DFT results

Crystal; Space group; Method; Electronic density of states near the Fermi level (within about 0.2 eV) [states/eV per atom]
Hf4N3O; Cmmm; DFT-HSE06; 0.281